First-principles data

[HSE06] diamond cubic Si, Ta at an interstitial site, charge 0, spin 1/2, about C3v symmetry, nucleus: Ta with 10 Si at 2.45 to 2.81 Å, part of the defect and with the most spin (remark: transition-metal guests' couplings missed their lab check; sensitive to the k-mesh; much of the isotropic part may be the PAW potential's error; the PAW potential made test molecules' isotropic parts too large; rough, as it's sensitive to the k-mesh; the orbital term is left out, and may be large; the isotropic part lacks core polarization; in a test radical the isotropic part was over 25% off the all-electron value): principal ¹⁸¹Ta hyperfine value (smallest in size) = -37.8 MHz, principal ¹⁸¹Ta hyperfine value (middle in size) = -91.1 MHz, principal ¹⁸¹Ta hyperfine value (largest in size) = -91.1 MHz